First-principles data

ωB97X-D3(BJ) predicts that the transition structure for gas-phase silyl-group transfer between Co(CH2CHCH2)(CO)3 and Si2H6 to form Co(SiH3)(CO)3 and SiH3CH2CHCH2 (singlet path) has a bond-breaking Co···C distance of 2.22 Å, a Mayer bond order of the scissile cobalt–carbon bond of 0.39, a d(Si–Si) of the breaking bond of 3.31 Å, a Mayer bond order of the scissile Si–Si bond of 0.05, a length of the forming Co–Si bond of 2.31 Å and a MBO of the forming Co–Si bond of 0.79.
ωB97X-D3(BJ) predicts that gaseous Co(C2H4)2⁺ (triplet, cation of: bis(ethylene)cobalt) has a centre-to-ligand Co–C distance of 2.129 Å and a C2H4-Co-C2H4 angle of 180 degrees.
ωB97X-D3(BJ) predicts that the gas-phase reaction CoCp(CO)2 + SiH(NH2)3 → CoH(CO)2 + Si(NH2)3(cyclo[CHCHCHCHCH]) (second reactant: a molecular model of a hydride on nitride; surface modeled: silicon nitride) has a reacting Co-C bond length in reactant 1 of 2.06 Å, a Co–C Mayer bond order in the first reactant (reacting bond) of 2.08, a q_Hirshfeld(Co) in the first reactant of 0.00 e, a length of the reacting Si–H bond in the second reactant of 1.49 Å, a Si-H Mayer BO (reacting bond, reactant 2) of 0.95 and a net atomic charge of Si in the second reactant from Hirshfeld analysis of 0.42 e.
ωB97X-D3(BJ) gives gaseous Co(C2H4)⁻ (triplet, anion of: (ethylene)cobalt) (remark: a ground state's spin is unsure) a centre-to-ligand Co–C distance of 2.022 Å.
ωB97X-D3(BJ) predicts that the reactant-side complex (gas-phase ligand exchange, Co(CH2CHCH2)(CO)3 + Al(CH3)2Cl → CoCl(CO)3 + Al(CH2CHCH2)(CH3)2) (singlet) has a Co-C bond length (bond that breaks during the reaction) of 2.02 Å, a Co-C MBO (bond broken on reaction) of 1.94, an Al-Cl bond length (bond that breaks during the reaction) of 2.16 Å, an Al-Cl MBO (bond broken on reaction) of 1.01, a separation of the cobalt and chlorine atoms between which the reaction forms a bond of 3.80 Å and a MBO of the Co–Cl bond that forms in the reaction of 0.00.
ωB97X-D3(BJ) gives the gas-phase silylation CoCp(CO)2 + SiH4 → Co(SiH3)(CO)2 + CpH a reacting Co-C bond length in reactant 1 of 2.06 Å, a Co–C Mayer bond order in the first reactant (reacting bond) of 2.08, a q_Hirshfeld(Co) in the first reactant of 0.00 e, a length of the reacting H–Si bond in the second reactant of 1.48 Å and a H-Si Mayer BO (reacting bond, reactant 2) of 0.96.
ωB97X-D3(BJ) predicts that the transition state of the gas-phase protolysis CoCp2 + N2H4 → Co(NH2NH)Cp + CpH (doublet path) has a bond-breaking Co···C distance of 2.18 Å, a Mayer bond order of the scissile cobalt–carbon bond of 0.86, a bond-breaking H···N distance of 1.60 Å, a Mayer bond order of the scissile hydrogen–nitrogen bond of 0.19, a length of the forming Co–N bond of 1.89 Å and a MBO of the forming Co–N bond of 0.86.
ωB97X-D3(BJ) predicts that the gas-phase protolysis CoCp2 + HCOOH → Co(HCOO)Cp + CpH has a reacting Co-C bond length in reactant 1 of 2.08 Å, a Co–C Mayer bond order in the first reactant (reacting bond) of 2.18, a q_Hirshfeld(Co) in the first reactant of 0.12 e, a length of the reacting H–O bond in the second reactant of 0.97 Å and a H-O Mayer BO (reacting bond, reactant 2) of 0.95.
ωB97X-D3(BJ) gives the gas-phase reaction CoCp(CO)2 + Si(OH)(NH2)3 → Co(OSi(NH2)3)(CO)2 + CpH (second reactant: a molecular model of a silanol on nitride; surface modeled: silicon nitride) a reacting Co-C bond length in reactant 1 of 2.06 Å, a Co–C Mayer bond order in the first reactant (reacting bond) of 2.08, a q_Hirshfeld(Co) in the first reactant of 0.00 e, a length of the reacting H–O bond in the second reactant of 0.96 Å and a H-O Mayer BO (reacting bond, reactant 2) of 0.94.
PBE0-D3(BJ) gives gaseous Co(dmp)2 (dmp: 3-dimethylaminopropyl) (remark: a ground state's spin is unsure) a R(Co-C), central atom-ligand of 2.014 Å, a R(Co-N), central atom-ligand of 2.000 Å, an intrinsic atomic orbital partial charge on the central cobalt of 0.80 e and a Bader charge of the central Co atom of 0.81 e.
ωB97X-D3(BJ) gives the gas-phase protolysis CoCp2 + CH3OH → Co(CH3O)Cp + CpH a reacting Co-C bond length in reactant 1 of 2.08 Å, a Co–C Mayer bond order in the first reactant (reacting bond) of 2.18, a q_Hirshfeld(Co) in the first reactant of 0.12 e, a length of the reacting H–O bond in the second reactant of 0.96 Å and a H-O Mayer BO (reacting bond, reactant 2) of 0.98.
ωB97X-D3(BJ) predicts that gaseous Co(CO)(NO)(OH2) (name: aqua(carbonyl)(nitrosyl)cobalt) has an internuclear separation R(Co–C) of 1.789 Å, an internuclear separation R(Co–N) of 1.715 Å, a centre-to-ligand Co–O distance of 2.086 Å, an angle between the Co–C and Co–N bonds of 123 deg, an angle between the Co–C and Co–O bonds of 108 deg and an angle between the Co–N and Co–O bonds of 128 deg.
ωB97X-D3(BJ) gives the transition state of the gas-phase reaction CoCp2 + Si(OH)(NH2)3 → Co(OSi(NH2)3)Cp + CpH (doublet path; second reactant: a molecular model of a silanol on nitride; surface modeled: silicon nitride) (remark: another of the model's groups binds in the highest saddle, which may lie too low) a bond-breaking Co···C distance of 2.21 Å, a Mayer bond order of the scissile cobalt–carbon bond of 0.91, a bond-breaking H···O distance of 1.31 Å, a Mayer bond order of the scissile hydrogen–oxygen bond of 0.31, a length of the forming Co–O bond of 1.89 Å and a MBO of the forming Co–O bond of 0.56.
ωB97X-D3(BJ) gives the gas-phase protolysis CoCp(CO)2 + CH3OH → Co(CH3O)(CO)2 + CpH a reacting Co-C bond length in reactant 1 of 2.06 Å, a Co–C Mayer bond order in the first reactant (reacting bond) of 2.08, a q_Hirshfeld(Co) in the first reactant of 0.00 e, a length of the reacting H–O bond in the second reactant of 0.96 Å and a H-O Mayer BO (reacting bond, reactant 2) of 0.98.